DFT results

crystal	symmetry	case	method	remark	result
monoclinic ZrO2	P21/c	Bi on Zr's site, net spin 0 μB at charge +1 and 1 μB at charge 0	HSE06 hybrid DFT	one charge is never the lowest (negative U); the host also self-traps holes; such values missed their lab check	luminescence band width at 0 K for capture of a hole by the defect with charge 0 0.57 eV
first-order saddle point on the gas-phase protolysis pathway from Nb(CH3)3Cl2 + N2H4 to Nb(NH2NH)(CH3)3Cl + HCl	-	singlet path	ωB97X-D3(BJ)	-	length of the developing hydrogen–chlorine bond 1.49 Å; Mayer bond order of the developing hydrogen–chlorine bond 0.63
TaB2	P6/mmm	W migration by the vacancy mechanism, on Ta's site, paired with a vacancy of Ta	PBEsol on r2SCAN geometries	not checked against measurements; activation energies built on it missed their lab check	E_m in the (001) plane 5.99 eV; upper bound on the migration barrier for three-dimensional diffusion 8.59 eV; E_saddle,max (solute hops) − E_min (solute–vacancy pair) 5.49 eV
GaF3(01-12) at its fivefold site	-	reaction Ga(OH)* + F* + H2O(g) → Ga(OH)2* + HF(g) at a top Ga atom (originally bonded to 5 F), 2.01 nm² cell	HSE06-D3(BJ)//r2SCAN+rVV10	not checked against measurements	ligand-uptake reaction energy -0.07 eV
periclase (magnesium oxide)	-	Sc_Mg–F_O complex, charge 0, spin 1, about Cs symmetry, nucleus: O with 5 Mg at 2.02 to 2.14 Å and 1 Sc at 2.19 Å, 2.19 Å from the atom with the most spin, mean of 2 alike	HSE06 hybrid DFT	the ground state is unsure	¹⁷O Fermi contact term -24.0 MHz; A_dip(¹⁷O) (A∥ = A_iso + 2A_dip) -3.08 MHz; ¹⁷O quadrupolar coupling constant C_Q -0.89 MHz; quadrupolar asymmetry parameter η_Q 0.45; integrated spin magnetization in the atom's Voronoi volume 0.060 electrons; spin-up minus spin-down s occupation in the atom's PAW sphere 0.005 electrons
amorphous indium gallium zinc oxide with an atomic ratio of In:Ga:Zn = 2:3:1	-	O atom (bonded to 1 In and 2 Ga; 2.45 Å from the defect) at an O vacancy with one H 3.9 Å away (charge -1; as H on metal; the missing O was bonded to 1 In, 2 Ga and 1 Zn; the metals nearest to the vacant site are Zn at 1.5 Å, Ga at 1.8 Å, Ga at 2.1 Å, Zn at 2.6 Å and In at 3.6 Å)	r2SCAN meta-GGA	not checked against measurements; a learned potential made the glass; metals trap two of the electrons, and in HSE06 such forms are almost never as stable as charge +1; without the cell's charged background, about 0.2 eV higher per unit of positive charge; with the core hole its sign may differ	initial-state contribution to the O 1s binding energy shift from the average over O atoms in the defect-free film -0.04 eV; initial-state contribution to the O 1s binding energy shift, referenced to the same atom with no defect present 0.43 eV
W/o-HfO2/W stack in short circuit ((001)-oriented Pca2_1 film, (110)-oriented metal)	-	8 cation planes thick, bcc W strained to fit the film, abrupt single-domain model, polarization counted from cubic fluorite, with 1/2 O added for each outermost cation at its top interface, polarized away from the top interface	PBEsol on r2SCAN+rVV10 geometries	not checked against measurements	shift in the top-electrode electron injection barrier, referenced to the stoichiometric interface 0.11 eV
clean (001)-oriented monoclinic HfO2 surface	-	C atom (in C4F4; bonded to 2 C, and to Hf of the surface) of reacted hexafluorobutadiene (split into C4F4 (on Hf and O) and 2 × F (on Hf)), coverage 0.95 per nm²	r2SCAN ΔSCF on r2SCAN+rVV10 geometries	its lab check passed, but had no case like this; the surface is metastable, as it has a lower form; other products may be lower; less sure, as electrons probably drifted into a level that the hole pulls down	C 1s core-level binding energy (CLBE, from the surface's pre-adsorption vacuum level, aligned to one measured peak) 290.04 eV
a-InGaO (In:Ga = 3:1)	-	O atom (bonded to 2 In and 1 Ga; to 3 In and 1 Ga without the defect; 2.70 Å from the defect) at an O vacancy (charge +2; the missing O was bonded to 2 In and 1 Ga; nearest metals Ga at 2.1 Å, In at 2.5 Å, In at 2.7 Å, In at 3.1 Å and In at 3.2 Å)	LAK on r2SCAN geometries	such values missed their lab check; a learned potential made the glass; the sign means little, as η is near 1	¹⁷O quadrupole coupling constant (C_Q) 4.71 MHz
cubic AlIr	No. 221	Si_Al center	r2SCAN meta-GGA	-	Bader charge on Si 1.26 e; atomic magnetic moment of silicon 0 μ_B; V_rel -0.6 Å3; closest Si-Ir contact 2.55 Å; closest Si-Al contact 3.02 Å
amorphous SiO2 surface carrying 4.1 × 10¹⁴ OH/cm²	-	band of the rock of CH3 bonded to C (mixed with the N-C stretch of CH2 bonded to C and N; C-C stretch of CH3 bonded to C; the lower in wavenumber of 2 such; one mode per cell) at the reacting site before the step O-H* + (O)2Hf(NEtMe)2* → (O)3Hf(NEtMe)* + HNEtMe (earlier: Hf(NEtMe)4 binds at O-H and loses NEtMe as HNEtMe, then the grafted group loses NEtMe as HNEtMe to another O-H), 1.5 nm² cell	DFT (PBEsol)	such values missed their lab check in r2SCAN+rVV10; one small patch, and a learned potential made the glass	harmonic frequency ω 863 cm-1
layered hexagonal (held flat) AlN with Sr on 12.5% of the cation sites and Ti on 12.5% of the cation sites	-	stress-free, one quasi-random Al36Sr6Ti6N48 cell	r2SCAN+rVV10	-	ECN(Al) 4.5; mean bond length of aluminum atoms 1.965 Å; ECN(Ti) 4.5; mean bond length of titanium atoms 1.994 Å; ECN(Sr) 4.9; mean bond length of strontium atoms 2.390 Å
amorphous In-Zn oxide (In:Zn = 1:2)	-	O atom (bonded to 2 In and 2 Zn; 3.38 Å from the defect) at interstitial H (charge +1; as a hydroxyl; nearest metals Zn at 2.4 Å, Zn at 2.5 Å, Zn at 2.6 Å, In at 2.7 Å and Zn at 3.0 Å)	HSE06 on r2SCAN geometries	such values missed their lab check; a learned potential made the glass	¹⁷O quadrupole coupling constant (C_Q) 2.00 MHz
luzonite-type AlAs4Ga3	-	Na_Al center, an ordered alloy	r2SCAN meta-GGA	the spin is unsure	number of unpaired electrons per defect of charge 0 2; number of unpaired electrons per defect of charge -1 1; number of unpaired electrons per defect of charge -2 0.0; Na local moment for q = 0 (PAW sphere) 0.02 μ_B
amorphous SiC:H with a hydrogen content of 42 at.% (simulation cell Si40C44H60)	-	reaction Si-C + H2S → Si-SH + H-C of one molecule with one Si-C bond, at one 1.88 Å bond picked as typical, with the attacked Si bonded to 4 C, and the leaving C to 2 H and 2 Si at angles of 107°, 108° and 111° to the bond	r2SCAN+rVV10	barely checked against measurements; the glass is a bond-switching model; probably about 0.2 eV too low, to judge by coupled cluster on molecules	ΔE‡ (relative to the separated gas molecule and glass) 2.72 eV; activation energy relative to the molecule's lowest-energy state next to the bond 2.95 eV
first transition state of Ti-O bond breaking in the aqueous etching of TiO2 by HCl (modeled with the Ti(OH)2F-OTi(OH)3 cluster)	-	3 further explicit waters, etchant at 1 mol/L, its parts already together, a path on which the metal first binds the new group; at this point: Ti-Cl forms	B3LYP-D4/C-PCM	-	imaginary frequency magnitude 52 cm-1
a-InZnO (In:Zn = 1:5)	-	Zn atom (bonded to 4 O; 2.92 Å from the defect) at an O vacancy (charge +2; the missing O was bonded to 2 In and 2 Zn; nearest metals Zn at 2.3 Å, Zn at 2.4 Å, In at 2.4 Å, In at 2.7 Å and Zn at 2.9 Å)	HSE06 on r2SCAN geometries	such values missed their lab check; a learned potential made the glass	C_Q(⁶⁷Zn) -16.1 MHz
AlH2(N(CH3)2) adsorbed on Al/Ru-terminated RuAl(110)	-	-	detailed balance with unit sticking on rev-vdW-DF2	this method missed its lab check on binding energies	log10(k_des/s⁻¹) at 200 °C -23.6; log10(k_des/s⁻¹) at 300 °C -16.7; log10(k_des/s⁻¹) at 400 °C -11.8
vacancy-compensated Mg-doped Pca2₁ HfO2, Mg on 6.25% of cation sites and vacancies on 3.12% of O sites	-	clamped to the polar phase's (111) plane at +2% biaxial strain, in its own lowest orientation, one quasi-random Hf30Mg2O62 cell	DFT-LDA	not checked against measurements	energy relative to the polar orthorhombic Pca2_1 film -1.4 meV per formula unit
dissociation of adsorbed TaCl5 into adsorbed TaCl4 and Cl on the Ta-covered, Al-terminated Al3Ta(110) surface (17.9 Ta nm⁻²)	-	1.4 nm² cell	harmonic transition-state theory on RPBE//rev-vdW-DF2	an adsorbed state may be short-lived; it may split as it lands; may be too fast, as any rise to the separated fragments isn't counted; further bonds break past the saddle	lg(k_fwd/s⁻¹) at 200 °C 12.4; lg(k_fwd/s⁻¹) at 300 °C 12.4; lg(k_fwd/s⁻¹) at 400 °C 12.4
the aqueous cleavage of the Ge-O bond of Ge(OGeH3)(OH)2-OGeH3 (a cluster model of GeO2) by H3PO4	-	3 further explicit waters, etchant at 1 mol/L, associative path	r2SCAN-D4/SMD//B3LYP-D4	this method missed its lab check; the change with temperature is unreliable	log10 of the pseudo-first-order Eyring rate constant per bond in s⁻¹ at 80 °C and 1 mol/L etchant 7.5; log10 of the pseudo-first-order Eyring rate constant per bond in s⁻¹ at 160 °C and 1 mol/L etchant 6.4
Ge(100)-(2×1), with one F on each dimer atom	-	etch step (*Ge)2(*GeF)GeF + Br2(g) → (*Ge)2GeBrF + *GeBrF (Br2 breaking the Ge-Ge dimer bond), 1.28 nm² cell	r2SCAN+rVV10	its k-points omit Γ, so the gap may be too wide	calculated thin-slab energy gap before the reaction step, taking surface states into account 1.36 eV; calculated thin-slab band gap including surface states with the products adsorbed 1.34 eV
4H-silicon carbide	-	P_Si–C_Si complex, 4H polytype, charge -1, on the Si site with 4 C at 1.88 to 1.89 Å	r2SCAN meta-GGA	-	Bader charge of one C atom 1.5 Å from the defect center -2.46 e; Bader charge of one C atom 1.9 Å from the defect center -0.29 e; average Bader charge of 2 C atoms 2.1 Å from the defect center -2.06 e; average Bader charge of 2 C atoms 2.5 Å from the defect center -2.49 e; average Bader charge of 2 Si atoms 2.8 Å from the defect center 2.75 e; Bader charge of one C atom 2.9 Å from the defect center -2.05 e
IrO2	P42/mnm	dissolved Na, rich limits set by the pure elements or spontaneous vacancies, ignoring other compounds	PBEsol on r2SCAN geometries	the same calculation in r2SCAN missed its lab check; this route is in doubt	activation energy for Ir-vacancy-mediated diffusion at equilibrium under Ir-rich conditions, referenced to the most stable site 6.89 eV; equilibrium activation energy for diffusion by the Ir vacancy mechanism, relative to its most stable site (O-rich limit) 4.24 eV